According to r²SCAN+U, monoclinic Li4Ni3Ti5O16 in Cm has a maximum longitudinal piezoelectric strain coefficient of 9.7 pC/N, a maximum longitudinal piezoelectric stress coefficient of 1.95 C m⁻², a highest e31,f of a substrate-clamped film of 0.88 C m⁻², a dh of 6.3 pC/N and a largest shear piezoelectric strain constant of 15.2 pC/N.

According to r²SCAN+rVV10, cubic Mg3MnSe4 in P-43m has a maximum longitudinal piezoelectric strain coefficient of 5.2 pC/N, a maximum longitudinal piezoelectric stress coefficient of 0.25 C m⁻², a highest e31,f of a substrate-clamped film of 0.23 C m⁻², a dh of 0.0 pC/N and a largest shear piezoelectric strain constant of 9.1 pC/N.